Calculated properties

crystal & space group & theory & calculated band gap [eV] \\
\hline
YbHCl & No. 129 & HSE & 2.57 \\
Bi$_2$IrSe$_4$Cl & No. 12 & r²SCAN+rVV10 & 0.59 \\
AsS$_5$Cl & No. 1 & HSE & 2.95 \\
K$_6$Pb$_2$O$_5$ & No. 2 & HSE & 3.08 \\
Li$_2$NpSnSe$_4$ & No. 10 & HSE & 0.58 \\
In$_2$V$_2$O$_7$ & No. 8 & HSE & 2.30 \\
Sr$_2$CuTaS$_5$ & No. 36 & HSE & 0.26 \\
FeZr$_2$S$_4$ & No. 8 & HSE & 0.70 \\
Ti3RhIrIn3 & P-6 & r²SCAN & 0.00 \\
Co(O2)F4 & P-1 & HSE & 0.14 \\
C13H10N4O4 & P-1 & HSE & 2.72 \\
SrYAuTe$_3$ & No. 62 & HSE & 1.27 \\
Ca3Mg2Cu2Sb4 & P-3m1 & r²SCAN+rVV10 & 0.32 \\
TlBa$_2$SbS$_5$ & No. 36 & r²SCAN+rVV10 & 0.46 \\
Ba6Mo3O14 & P3 & HSE & 1.38 \\
Ba$_{12}$Ag$_6$Sn & No. 204 & r²SCAN & 0.00 \\